Computed values

According to ωB97M-V//ωB97X-D3(BJ), the gas-phase dissociative electron attachment e⁻ + MgF(OH) → Mg(OH)⁻ + F (remark: not checked against measurements) has a thermochemical threshold at 0 K of 4.88 eV.
At the ωB97M-V//ωB97X-D3(BJ) level, the gas-phase dissociative electron attachment e⁻ + SnMe3(iPr) → SnMe2(iPr) + CH3⁻ (remark: not checked against measurements) shows a thermochemical threshold at 0 K of 2.93 eV.